DFT results

With r2SCAN, we obtain for (100) cleavage with Sc replacing Ti atoms at the fracture plane in TiN (titanium mononitride) (#225) (areal density of Sc 2.79 per nm² (1 every 4 planar primitive cells), neutral cell, cut across a 2.12 Å interlayer gap, mixed Ti/N termination on each face) (remark: not checked against measurements) a change in unrelaxed cleavage energy per Sc atom with respect to the pristine crystal of -0.41 eV, a critical cleavage stress σ_c for rigid separation of 30.1 GPa and a relative change in peak traction with respect to the pure crystal of -6.0 %.